Calculated properties

At the DFT (LDA) level, wz-Ga0.75Sc0.25N containing compensating V_cation (2.08% of cation sites) and V_N (2.08% of N sites) (0 GPa, Ga35Sc12N47 quasirandom supercell, single configuration) (remark: not checked against measurements) shows a κ_⊥ (static, perpendicular to c, fixed strain) of 10.80 and a c-axis static dielectric constant, strain-clamped of 13.06.
At the DFT-HSE06 level, wurtzite Ga0.75Sc0.25N with B on 4.17% of the cation sites (stress-free, one quasi-random Ga34Sc12B2N48 cell) (remark: not checked against measurements) shows a κ_⊥ (static, perpendicular to c, fixed strain) of 10.25 and a c-axis static dielectric constant, strain-clamped of 12.63.
According to DFT-HSE06, wurtzite GaN co-doped with Mg (16.7% of cation sites) and Ge (16.7% of cation sites) (0 GPa, Ga32Mg8Ge8N48 quasirandom supercell, single configuration) (remark: not checked against measurements) has a κ_⊥ (static, perpendicular to c, fixed strain) of 9.35 and a c-axis static dielectric constant, strain-clamped of 10.31.
According to DFT-r2SCAN, wurtzite GaN with Zn on 16.7% of the cation sites and Ti on 16.7% of the cation sites ((0001) film at +2% biaxial strain, one quasi-random Ga32Zn8Ti8N48 cell) (remark: not checked against measurements) has a κ_⊥ (static, perpendicular to c, fixed strain) of 12.14 and a c-axis static dielectric constant, strain-clamped of 14.04.